Computed values

With DFT-PBEsol, we obtain for the band of the Ru-C stretch of C bonded to O, Ru and two W (mixed with the symmetric W-C stretch of C bonded to O, Ru and two W; the higher in wavenumber of 2 such; one mode per cell) at the reacting site after the step Ru(dmbd)(CO)3 → Ru(dmbd)(CO)2* + CO* (dmbd = 2,3-dimethylbutadiene) on bare tungsten (110) substrate (supercell cross-section 1.1 nm²) (remark: the product may have lower forms) an average length of the stretching bonds of 1.944 angstrom.
Calculations on the band of the C-C stretch of CH bonded to two C and Hf (mixed with the bend of CH bonded to two C and Hf; the 2nd highest in wavenumber of 3 such; 6 modes per cell) at the reacting site after the step O-H* + Hf(MeCp)2Me(OMe) → O-Hf(MeCp)2Me* + MeOH on low-cristobalite SiO$_2$(101) (single-silanol coverage: 4.9 nm⁻²) (supercell cross-section 1.6 nm²) with r2SCAN+rVV10 (remark: the product may have lower forms) yield an average length of the stretching bonds of 1.416 angstrom, a Cartesian interatomic force constant along the bond of 28.9 eV/Å² and a proportion of the band due to the named motion of 62 %.
Calculations on the band of the antisymmetric C-H stretch of CH3 bonded to N (the lower in wavenumber of 2 such; 2 modes per cell) at the reacting site before the step O-H* + O-SiMe2(NMe2)* → (O)2SiMe2* + HNMe2 (earlier: SiMe2(NMe2)2 binds at O-H and loses NMe2 as HNMe2) on hydroxylated α-Al$_2$O$_3$(0001) (15.3 bridging OH/nm²) (supercell cross-section 1.4 nm²) with rev-vdW-DF2 yield an average length of the stretching bonds of 1.109 angstrom.
With rev-vdW-DF2, we obtain for the band of the C-C stretch of CH bonded to two C, Mo and Pt (mixed with the bend of CH bonded to two C and three Mo; skeletal bend at CH bonded to two C and three Mo; the lower in wavenumber of 2 such; one mode per cell) at the reacting site after the step Pt(MeCp)Me3 → Pt(MeCp)Me2* + Me* on bare molybdenum (110) substrate (supercell cross-section 1.1 nm²) (remark: other bonds also changed, which the equation doesn't show; the product may have lower forms) an average length of the stretching bonds of 1.571 angstrom.
Calculations on the band of the C-O stretch of CO bonded to Ru (mixed with the C-O stretch of CO bonded to W; one mode per cell) at the reacting site before the step W(CO)5* → W(CO)4* + CO* (earlier: W(CO)6 dissociates at its bond to CO) on bare ruthenium (0001) substrate (supercell cross-section 1.0 nm²) with rev-vdW-DF2 yield an average length of the stretching bonds of 1.161 angstrom.
Calculations on the band of the antisymmetric Hf-Cl stretch of Cl bonded to Hf (2 modes per cell) at the reacting site after the step O-H* + HfCl4 → O-HfCl3* + HCl on β-Si$_3$N$_4$(0001) with 6.0 OH/nm² and 6.0 NH/nm² (supercell cross-section 1.5 nm²) with DFT-PBEsol (remark: the product may have lower forms) yield an average length of the stretching bonds of 2.305 angstrom.
Calculations on the band of the symmetric C-H stretch of CH3 bonded to Si (3 modes per cell) at the reacting site before the step SiMe3* → SiMe2* + Me* (earlier: SiMe3(NMe2) dissociates at its bond to NMe2) on bare iridium (111) substrate (supercell cross-section 1.0 nm²) with r2SCAN+rVV10 yield an average length of the stretching bonds of 1.097 angstrom and a Cartesian interatomic force constant along the bond of 29.4 eV/Å².
Calculations on the band of the Mo-Cl stretch of Cl bonded to Mo (mixed with the Hf-O stretch of O bonded to Hf and Mo; Hf-O stretch of OH bonded to two Hf; 2 modes per cell) at the reacting site after the step O-H* + MoO2Cl2 → O-MoO2Cl* + HCl on hydroxylated ($\bar{1}$11)-oriented monoclinic HfO$_2$ surface with 2.3 × 10¹⁴ terminal and 2.3 × 10¹⁴ bridging OH per cm² (supercell cross-section 1.3 nm²) with rev-vdW-DF2 (remark: the product may have lower forms) yield an average length of the stretching bonds of 2.274 angstrom.